Calculations on gaseous Mn(EtCp)2⁺ (triplet, cation of: bis(ethylcyclopentadienyl)manganese) with PBE0-D3(BJ)//ωB97X-D3(BJ) yield a ΔE_elec (quintet − triplet) of 0.32 eV.

With r2SCAN-D4//ωB97X-D3(BJ), we obtain for gaseous FeCpCl(CO) (name: carbonylchloro(cyclopentadienyl)iron) (remark: a ground state's spin is unsure) a ΔE_elec (quintet − triplet) of 0.44 eV.

Calculations on gaseous Mo(MeCp)⁺ (triplet, cation of: (methylcyclopentadienyl)molybdenum) with r2SCAN-D4//ωB97X-D3(BJ) yield a ΔE_elec (quintet − triplet) of 0.21 eV.

Calculations on gaseous RuCl3⁺ (triplet, cation of: ruthenium trichloride) with PBE0-D3(BJ)//ωB97X-D3(BJ) yield a ΔE_elec (quintet − triplet) of 0.07 eV.

Calculations on gaseous MoCpCl2⁻ (triplet, anion of: dichloro(cyclopentadienyl)molybdenum) with PBE0-D3(BJ)//ωB97X-D3(BJ) yield a ΔE_elec (quintet − triplet) of 0.22 eV.

With r2SCAN-D4//ωB97X-D3(BJ), we obtain for gaseous MoOCl⁻ (triplet, anion of: chlorooxomolybdenum) (remark: a ground state's spin is unsure) a ΔE_elec (quintet − triplet) of -0.12 eV.

Calculations on gaseous Mo(iPrCp)⁺ (triplet, rearranged, cation of: (isopropylcyclopentadienyl)molybdenum) with B2GP-PLYP-D3(BJ)//ωB97X-D3(BJ) yield a ΔE_elec (quintet − triplet) of 0.34 eV.

Calculations on gaseous RuBr3⁺ (triplet, cation of: ruthenium tribromide) with ωB97M-V//ωB97X-D3(BJ) (remark: a ground state's spin is unsure) yield a ΔE_elec (quintet − triplet) of 0.08 eV.

Calculations on gaseous RuF2(NH2)⁺ (triplet, cation of: amidodifluororuthenium) with ωB97M-V//ωB97X-D3(BJ) yield a ΔE_elec (quintet − triplet) of 0.25 eV.

With B2GP-PLYP-D3(BJ)//ωB97X-D3(BJ), we obtain for gaseous Mo(C4H6) (name: (butadiene)molybdenum) (remark: a ground state's spin is unsure) a ΔE_elec (quintet − triplet) of 0.09 eV.

Calculations on gaseous Mo(EtCp)(CO)⁻ (triplet, anion of: carbonyl(ethylcyclopentadienyl)molybdenum) with ωB97M-V//ωB97X-D3(BJ) (remark: a ground state's spin is unsure) yield a ΔE_elec (quintet − triplet) of -0.08 eV.

With r2SCAN-D4//ωB97X-D3(BJ), we obtain for gaseous Co(NMe2) (name: (dimethylamido)cobalt) (remark: a ground state's spin is unsure) a ΔE_elec (quintet − triplet) of 0.11 eV.